Calculated properties

Within GGA-PBEsol, monoclinic (P21/c) HfO2 with Pr on 6.25% of the cation sites and compensating vacancies on 1.56% of the O sites (stress-free, one quasi-random Hf30Pr2O63 cell) (remark: not checked against measurements) is found to have an energy relative to the polar Pca21 phase of -35.9 meV per formula unit.

Within HSE, La(Nb) in ζ-Nb2O5 is found to have a distance from the La atom to its nearest neighbour, O (charge -2) of 2.20 Å and a displacement of the La atom from the lattice site (charge -2) of 0.21 Å.

Tc on Ga's site in wurtzite GaN (P63mc) (charge +2, spin 1, about C3v symmetry, nucleus: Ga with 4 N at 1.94 to 1.95 Å, 5.24 Å from the atom with the most spin) was studied in HSE (remark: the isotropic part lacks core polarization), where its isotropic ⁶⁹Ga hyperfine coupling a equals -1.08 MHz and its axial ⁶⁹Ga hyperfine coupling b (A∥ = a + 2b) equals 0.14 MHz.

Within HSE06 on r2SCAN geometries, a Ga atom (bonded to 4 O; 2.60 Å from the defect) at interstitial H (charge -1; as a hydroxyl; nearest metals Ga at 2.3 Å, Ga at 2.4 Å, Ga at 2.6 Å, Ga at 2.7 Å and Zn at 3.1 Å) in amorphous Ga-Zn oxide (Ga:Zn = 5:1) (remark: such values missed their lab check; a learned potential made the glass; metals trap two of the electrons) is found to have a quadrupole coupling C_Q of ⁷¹Ga of -21.7 MHz.

Within ωB97X-D3(BJ), the prereaction complex for gas-phase formation of AlH(CH3O)2 and CH4 from AlH(CH3O)(CH3) and CH3OH by protonolysis (total electron spin 0) is found to have an entropy at 298 K and 1 bar relative to the separated reactants of -154.9 J/(mol K) and a total Hirshfeld charge on the first reactant's atoms of -0.26 e.

Within r²SCAN, a Zn atom (bonded to 4 O; 3.03 Å from the defect) at interstitial H (charge +1; as a hydroxyl; nearest metals Zn at 2.5 Å, Zn at 2.5 Å, Zn at 2.6 Å, Zn at 2.8 Å and Zn at 2.9 Å) in amorphous Ga-Zn-O with Ga:Zn = 1:5 (remark: not checked against measurements; a learned potential made the glass; includes a lasting rearrangement of the glass; without the cell's charged background, about 0.2 eV higher per unit of positive charge; with the core hole its sign may differ) is found to have an initial-state Zn 1s binding-energy shift (relative to its element's mean in the defect-free film) of -0.21 eV and an initial-state Zn 1s binding-energy shift (relative to the same atom without the defect) of -0.23 eV.

Within B2GP-PLYP-D3(BJ)//ωB97X-D3(BJ), the gas-phase dissociation Y(NMe2)3 → Y(NMe2)2 + NMe2 (remark: not checked against measurements) is found to have a bond dissociation energy at 0 K of 3.54 eV.

Within r2SCAN on HSE06 geometries, Ta(Hf)-N(O) in HfO4Zr (#7) (polar orthorhombic phase, Hf and Zr in alternate (001) planes, charge -1, spin 1/2, on the O site with 2 Hf and 2 Zr at a mean 2.19 Å, about C1 symmetry, nucleus: O with 1 Hf at 2.13 Å, 2 Zr at 2.13 to 2.19 Å and 1 Ta at 2.24 Å, 2.24 Å from the atom with the most spin) (remark: in a test radical the isotropic part was over 25% off the all-electron value) is found to have an isotropic ¹⁷O hyperfine coupling a of -3.93 MHz and an axial ¹⁷O hyperfine coupling b (A∥ = a + 2b) of -4.14 MHz.

Sc-O bond breaking by H2O2(aq), without O-O scission, in Sc2O3 modeled as a Sc(OH)2(H2O)-OSc(OH)2(H2O) cluster (3 additional explicit waters, etchant concentration 1 mol/L, via initial coordination of the entering group to the metal) was studied in ωB97M-V/SMD//B3LYP-D4 (remark: this method missed its lab check; includes the metal's uptake of water; the metal may hold too few waters; forms with a further bridge, which can be much lower, were left out), where its electronic energy of the product complex relative to the separated reactants equals -125.1 kJ/mol.

Within TASK on r2SCAN geometries, BAs (F-43m) with Zn replacing 1.56% of the B atoms (5.7×10²⁰ cm⁻³) (periodic dopants in the neutral charge state, lattice vectors of the r2SCAN-relaxed undoped host, spin-orbit effects omitted) (remark: not checked against measurements) is found to have a Fermi level below the valence band edge (undoped host with as many holes in rigid bands) of 0.285 eV and a density of states at the Fermi level (undoped host with as many holes in rigid bands) of 3.1e+21 per eV per cm³.

An N atom (bonded to 2 H at 1.03 to 1.04 Å, 1 Si at 1.79 Å and 1 Ga at 1.99 Å; bonded to the added H; 1.2 Å into the amorphous Si3N4 from the interface at the metal face (0001) of Al0.25Ga0.75N) at interstitial H (charge +1; 1.8 Å into the amorphous Si3N4 from the interface at the metal face (0001) of Al0.25Ga0.75N) in a stack of Si3N4 on the polar faces of Al0.25Ga0.75N was studied in PBEsol ΔSCF on HSE06 geometries (remark: atoms' shifts narrowly missed their lab check; one small model of the interface; includes a wider rearrangement of the stack; a bond of the stack has broken; includes this model's interface dipole), where its final-state (screening) part of the N 1s shift (relative to the mean line inside the Al0.25Ga0.75N without the defect) equals 0.91 eV.

The reaction O-Sn(tBu)(NMe2)2* + H2O → O-Sn(tBu)(NMe2)(OH)* + HNMe2 (co-reactant's ligand exchange; following O-H* + Sn(tBu)(NMe2)3 → O-Sn(tBu)(NMe2)2* + HNMe2; the grafted Sn is bonded to one O of the surface) on low-cristobalite SiO2(101) carrying 4.9 single (Q³) SiOH groups per 100 Å² (periodic cell with a 1.63 nm² cross section) was studied in r2SCAN+rVV10 (remark: this method missed its lab check on barriers), where its activation barrier (from the adsorbed state) equals 0.22 eV, its transition-state energy (relative to the separated reactants) equals -0.52 eV, its reverse barrier (from the adsorbed products) equals 0.29 eV and its overall barrier (largest rise from any state to a later one, desorption included) equals 0.73 eV.

Within rev-vdW-DF2, CF3C(O)CCOH_ads on rhodium (100) is found to have a zero-point energy change on adsorption of 0.01 eV, a net Bader charge on the adsorbate of -0.79 e, a work function change on adsorption (one adsorbate per 1.16 nm²) of 0.23 eV and a highest harmonic wavenumber of the adsorbate of 3571 cm-1.

gaseous TeOCl2 (name: dichlorooxotellurium) was studied in binary-encounter-Bethe (BEB) theory on G0W0 levels//ωB97X-D3(BJ) (remark: not checked against measurements), where its total electron-impact ionization cross section at 12 eV equals 0.173 Å², its total electron-impact ionization cross section at 15 eV equals 1.67 Å², its total electron-impact ionization cross section at 20 eV equals 4.71 Å², its total electron-impact ionization cross section at 30 eV equals 8.76 Å², its total electron-impact ionization cross section at 50 eV equals 12.0 Å² and its total electron-impact ionization cross section at 70 eV equals 12.6 Å².

P(Si)-B(C) in 4H-CSi (4H polytype, charge +1, spin 1/2, on the quasi-cubic site of C and the quasi-cubic site of Si, about C1 symmetry, nucleus: Si with 3 C at 1.88 to 1.90 Å and 1 B at 1.95 Å, 1.95 Å from the atom with the most spin) was studied in DD-PBE0 on HSE06 geometries, where its net spin on the atom (in its Voronoi cell) equals 0.002 electrons.

Within HSE, V(Al)-Cl(O) in α-Al2O3 (most favourable atomic arrangement for each defect charge) (remark: the supercell may bias an open shell's anisotropy; not checked against measurements) is found to have a slope of the formation energy with tensile biaxial strain in the (001) plane (charge -1, Fermi level at the valence band top) of -275 meV/%, a slope of the formation energy with tensile strain under uniaxial stress along [100] (charge -1, Fermi level at the valence band top, minimum over orientations) of -158 meV/% and a slope of the formation energy with tensile strain under uniaxial stress along [100] (charge -1, Fermi level at the valence band top, maximum over orientations) of -33 meV/%.